1. BaAlAs2O8 in P-3m1, on the lattice of BaAlP2O8: HSE06 density of states within about 0.4 eV of the Fermi energy 0.400 states/eV per atom
2. BaInO₃ in Pm3̄m, cubic: LDA density of states within about 0.4 eV of the Fermi energy 0.825 states/eV per atom